First-principles data

zinc-blende InP (F-43m), Ge on P's site, charge -1, no free-carrier scattering, 1e20 defects/cm³ by HSE06 (partly with r²SCAN force constants) + T-matrix and Boltzmann transport (remark: the same calculation in r2SCAN missed its lab check on dopants that give free carriers) → phonon thermal conductivity at 300 K with the defect's mass mismatch but unchanged force constants 55.2 W m-1 K-1
calcium–lutetium neutral-atom pair in isolation, lowest-energy state found, zero impact parameter, as a function of c.m. collision energy by scalar-relativistic MP2 (remark: not checked against measurements) → minimum interatomic separation R_min in a collision at 1 eV 2.704 angstrom, minimum interatomic separation R_min in a collision at 10 eV 1.706 angstrom, minimum interatomic separation R_min in a collision at 30 eV 1.382 angstrom, minimum interatomic separation R_min in a collision at 100 eV 1.070 angstrom, minimum interatomic separation R_min in a collision at 300 eV 0.832 angstrom, minimum interatomic separation R_min in a collision at 1000 eV 0.601 angstrom
hydroxylated m-HfO2(-111) with 2.3 terminal and 2.3 bridging OH groups per nm², gain peak (mostly the scissor of CH2 bonded to C and Zn) in the infrared difference spectrum (after less before, reacting groups only, field normal to the surface, 20 cm-1 line width) of the step O-H* + ZnEt2 → O-ZnEt* + C2H6, cell area 1.3 nm² by r²SCAN+rVV10 (remark: such values missed their lab check in r2SCAN+rVV10; the product may have lower forms) → vibrational frequency in the harmonic approximation 1446 cm^-1
bare p(2x2) Si(100) slab with buckled Si–Si dimers, band of the Hf-N stretch of N bonded to two C and Hf (mixed with the rock of CH3 bonded to C; skeletal bend at N bonded to two C and Hf; 2 modes per cell) at the reacting site after the step Hf(NEtMe)4 → Hf(NEtMe)3* + NEtMe*, cell area 1.2 nm² by DFT (PBEsol) (remark: the product may have lower forms) → ω_harm (intensity-weighted mean) 565 cm^-1
gaseous FeH(CO)3, name: tricarbonylhydridoiron by ωB97M-V//ωB97X-D3(BJ) (remark: not checked against measurements) → VIE 7.92 eV, vertical electron affinity 0.96 eV
free-standing monolayer 1H-MoS2 with one Re_Mo substitutional defect and one adsorbed Bi atom by r²SCAN+rVV10 (remark: this method missed its lab check) → binding energy at the global-minimum site with respect to the free atom, positive if bound 0.34 eV, relative energy of the permeation transition state (reference: isolated atom) 6.40 eV, ΔE at the most stable site vs. bulk Bi 2.21 eV, transition-state energy for passing through the sheet, relative to bulk Bi 8.94 eV, most favorable site energy, adatom on the perfect sheet as reference -0.01 eV, relative energy of the pass-through transition state (zero: adatom on pristine sheet) 6.72 eV
O3 on a distorted clean cubic TaN(100) surface, molecular adsorption, coverage 0.65 nm⁻² by r²SCAN+rVV10 (remark: the thin slab distorts; the surface is metastable, as it has a lower form; at best metastable, as a reacted form is lower in r2SCAN+rVV10) → surface deformation energy 0.83 eV, energy cost of distorting the adsorbate from its free geometry to its adsorbed geometry 1.45 eV, adsorbate-surface interaction energy E_int at the adsorbed geometry -8.36 eV, Ec^nl contribution to E_ads -0.19 eV, ΔZPE of adsorption 0.03 eV, largest harmonic wavenumber of the adsorbed species 825 cm^-1
sapphire (Al2O3), As_Al defect, charge -3, spin 1/2, about C1 symmetry, nucleus: As with 2 O at 1.99 to 2.01 Å, part of the defect and with the most spin by r²SCAN on HSE06 geometries (remark: this charge is never the stable one; the sign means little, as η is near 1) → ⁷⁵As nuclear quadrupole coupling constant -442 MHz
AlSb (No. 216), tin replacing aluminum at the intrinsic stacking fault on the (111) plane, charge state +1, relative to its bulk site on the lower-energy side of the polar fault by HSE06 on r²SCAN geometries (VASP) (remark: not checked against measurements; uncertain by about 0.005 eV from the potential step across the fault) → site energy at 0.5 Å from the fault center toward the cation face (hexagonal stacking) -0.004 eV, site energy E_site in hexagonal (ABA) stacking at a distance of 3.1 Å from the central plane of the fault in the anion-face direction -0.005 eV
Al (No. 225), Co_Al defect, supercell size: 108 sites by DFT (r2SCAN) → Bader charge on Co -1.22 e, minimum Co-Al distance 2.74 angstrom, distance of the cobalt atom from its nominal lattice position 0.00 angstrom, coordination number of Co 12, relaxation volume ΔV_rel -12.4 Å³, isotropic part of the elastic dipole tensor -7.2 eV
a-Si2N2O, reaction Si-O + HCl → Si-Cl + H-O of one molecule with one Si-O bond, for cleavage of one 1.63 Å bond chosen for its low transition- and final-state energies, with attack on Si bound to 3 O and 1 N, the leaving O bridging 2 Si at 120° by r²SCAN+rVV10 (remark: a learned potential made the glass) → calculated supercell bandgap at the Γ point prior to insertion of the molecule 4.11 eV, calculated Eg (supercell, Γ, pre-reaction complex) 4.16 eV
MnP-type NiSi by r²SCAN + spin-orbit coupling (remark: not checked against measurements) → ballistic conductance per unit area across the (111) plane 0.609 ×10¹⁵ S/m², orientation-averaged ballistic conductance per unit area 0.595 ×10¹⁵ S/m²